First-principles data

r2SCAN+rVV10 predicts that non-polar orthorhombic (Pbcn) Hf0.5Zr0.5O2 with Sc on 6.25% of the cation sites and Ta on 6.25% of the cation sites (stress-free, one quasi-random Hf14Zr14Sc2Ta2O64 cell) has an effective coordination of Ta atoms of 5.7, a mean bond length around Ta of 1.985 Å, an effective coordination of O atoms of 2.9 and a mean bond length around O of 2.079 Å.
r2SCAN+rVV10 predicts that the band of the antisymmetric Si-Cl stretch of Cl bonded to Si (mixed with the skeletal bend at Si bonded to three Cl and O; 2 modes per cell) at the reacting site after the step O-H* + SiCl4 → O-SiCl3* + HCl on hydroxylated α-Al₂O₃(0001) slab bearing 15.3 bridging OH per square nanometer of surface (1.4 nm² surface cell) (remark: such values missed their lab check in r2SCAN+rVV10; the product may have lower forms; less sure, as it couples to atoms that were held) has a lowest harmonic normal-mode frequency within the band of 527 1/cm and a maximum harmonic wavenumber among the band's modes of 537 1/cm.
HISS gives a C interstitial defect in baddeleyite-type hafnium oxide (spin state with total moment 1 μB for defect charge +1 and 0 μB for defect charge 0) (remark: such values missed their lab check) a Franck–Condon shift dFC in charge state +1, from the geometry of charge state 0 of 1.60 eV, a Huang–Rhys factor on the q = +1 potential energy surface, starting from the q = 0 structure of 40, an effective phonon frequency ħΩ for charge state +1 in the +1/0 configuration coordinate diagram of 36 meV, a Franck–Condon shift dFC in charge state 0, from the geometry of charge state +1 of 1.67 eV, a Huang–Rhys factor on the q = 0 potential energy surface, starting from the q = +1 structure of 34 and an effective phonon frequency ħΩ for charge state 0 in the +1/0 configuration coordinate diagram of 46 meV.
DD-PBE0 on HSE06 geometries predicts that a Fe interstitial defect in 4H-silicon carbide (4H polytype, charge 0, spin 1, about C3v symmetry, nucleus: Si with 4 C at 1.84 to 1.88 Å, 3.67 Å from the atom with the most spin) has a site spin magnetisation (Voronoi-cell integration) of 0.019 electrons.
r2SCAN+rVV10 on rescaled r2SCAN geometries predicts that Cᵢ diffusion in palladium (space group Fm3̄m) (remark: the same calculation in r2SCAN missed its lab check on diffusivities; run without spin, though r2SCAN would give the crystal moments) has a migration energy for three-dimensional diffusion excluding zero-point energy of 1.26 eV and a ZPE-corrected 3D migration barrier (ZPE from r2SCAN) of 1.26 eV.
scalar-relativistic PBE0 predicts that a pair of neutral Ni and Tl atoms in vacuum (lowest-lying state found, measured from the free-atom dissociation limit) (remark: not checked against measurements; lacks spin-orbit coupling, which matters here) has a two-body interaction energy at 1.6 Å separation of 11.86 eV, a two-body interaction energy at 1.8 Å separation of 3.909 eV, a two-body interaction energy at 2 Å separation of 0.314 eV and a two-body interaction energy at 2.2 Å separation of -1.269 eV.
LAK on r2SCAN geometries predicts that a Zn atom (neighbours O at 1.91, 1.99, 2.00 and 2.03 Å; nearest metal Zn at 2.76 Å; 2.0 Å from the defect) at an O vacancy (charge +2; the missing O was bonded to 2 In, 1 Ga and 1 Zn; nearest metals Zn at 2.0 Å, In at 2.3 Å, In at 2.4 Å, Ga at 2.5 Å and Ga at 2.7 Å) in amorphous InGaZnO_x (In/Ga/Zn molar ratio 4/2/3) (remark: such values missed their lab check; a learned potential made the glass) has a ⁶⁷Zn quadrupole coupling constant (C_Q) of 37.1 MHz and an EFG tensor asymmetry of 0.39.
DFT-r2SCAN predicts that a-In-Ga-Zn-O (In:Ga:Zn = 1:3:6) containing an O_i defect (charge 0, as a peroxide ion, with O bonded to Ga at 1.92 Å, Zn at 2.02 Å, and O bonded to Zn at 2.05 Å, Zn at 2.06 Å, In at 2.65 Å) (remark: a learned potential made the glass) has a bond length d(O-O) of 1.497 Å, a largest harmonic vibrational wavenumber with only the defect atoms free to move of 838 1/cm and a mean q_Bader of that O of -0.71 e.
ωB97M-V//r2SCAN+rVV10 predicts that the reaction NH3(g) + CH3* → NH2* + CH4(g) (exchange with a surface group; the molecule's H atom bonds to the surface group's C atom, and the rest of the molecule stays on the surface) at a surface Ga atom on otherwise clean GaN(10-10), strained by +3.0% in its plane (a neighbouring N bears H, 1.40 nm² cell) (remark: not checked against measurements) has a ΔE‡ (from the adsorbed state) of 1.77 eV, a transition-state energy relative to the separated reactants of 0.20 eV, an Eb,rev referenced to the adsorbed products of 0.43 eV and an energetic span of the reaction path, desorption included (largest rise from any state to a later one) of 1.77 eV.
DFT-r2SCAN gives Al-site Cl at the commensurate Al₃Sc(111)/TiN(111) heterointerface, N-terminated on the TiN side (energetically preferred site, 0.87 nm² of interface per solute atom, 1:4 surface cells matched at 0°, mismatch strain of -3.4% and -3.4% taken up by TiN) (remark: an idealized interface, with no sites tried inside the TiN) a shortest Cl-Sc distance from the solute of 2.47 Å, a shortest Cl-Al distance from the solute of 2.48 Å, a shortest Cl-N distance from the solute of 2.72 Å, a Bader charge of the Cl solute of -1.03 e and a Voronoi atomic volume of segregated Cl of 15.5 Å³.
RPBE predicts that a lone Re adatom at an A-type step edge on the Re(0001) surface has an energy at the lower step edge relative to the terrace of -1.008 eV.
r2SCAN+rVV10 gives the etch step (*Ge)3GeH + HCl(g) → (*Ge)3GeCl + H2(g) (HCl replacing H) on H-terminated Ge(111) (one H per surface Ge atom) (cell area 1.25 nm²) a Ge-Cl distance at the transition state (a bond that the reaction forms) of 2.86 Å, a H-H distance at the transition state (a bond that the reaction forms) of 0.85 Å, a scissile Cl–H bond length in the transition structure of 1.85 Å, a scissile Ge–H bond length in the transition structure of 1.94 Å and a lower bound on the imaginary frequency of the transition state of 705 1/cm.
B3LYP-D4/C-PCM with no outer waters gives [Co(HPO₄)(H₂O)₅](aq) (octahedral, quartet, ligand bound by 1 phosphoryl O, protonated at phosphoryl O; ligand, in any protonation state: phosphate) (remark: a structure keeps a stray imaginary mode) a bond length from Co to the ligand's phosphoryl O of 2.037 Å, a shortest bond distance between cobalt and an aqua ligand of 2.131 Å and a maximum Co–O(water) bond length of 2.159 Å.
PBE0-D3(BJ)//ωB97X-D3(BJ) predicts that gaseous SeF3 (name: selenium trifluoride) (remark: this method's mean absolute error is over its lab check's limit) has an adiabatic electron affinity (AEA) of 3.05 eV.
r2SCAN with a full core hole predicts that an O atom (neighbours Zn at 1.94 Å (which has 5 O), In at 2.04 Å (6 O), In at 2.18 Å (4 O); 3.98 Å from the defect) at an O vacancy (charge 0; the missing O was bonded to 2 In, 1 Ga and 1 Zn; nearest metals Ga at 1.6 Å, In at 1.8 Å, Zn at 2.3 Å, In at 2.7 Å and In at 3.5 Å) in amorphous In-Ga-Zn oxide (In:Ga:Zn = 5:1:6) (remark: such values missed their lab check; a learned potential made the glass) has a chemical shift of the O K absorption edge onset vs. the same atom with the defect absent of -0.17 eV and a change in oxygen K-edge X-ray absorption centroid energy from that of the same atom without the defect of 0.06 eV.
transition-state theory on r2SCAN+rVV10 predicts that tetrakis(dimethylamido)hafnium adsorbed on a full inhibitor layer of methanethiol (bound by MeSH → CH3S* + ½ H2; 6.3 per nm²) on bare Ru(0001) (1.57 nm² cell) (remark: not checked against measurements; with estimated vibrations) has a log10 of the molecular desorption rate constant in s⁻¹ at 150 °C of 11.8.